DFT results

Calculations on dissolved Si in HfN (Fm-3m) (rich limits set by the pure elements or spontaneous vacancies, ignoring other compounds) with r2SCAN (remark: this method missed its lab check) yield an equilibrium activation energy of diffusion by Hf vacancies, from its most stable site (Hf-rich) of 6.50 eV, an equilibrium activation energy of diffusion by N vacancies, from its most stable site (Hf-rich) of 3.29 eV, an equilibrium activation energy of diffusion by Hf vacancies, from its most stable site (N-rich) of 3.84 eV and an equilibrium activation energy of diffusion by N vacancies, from its most stable site (N-rich) of 4.17 eV.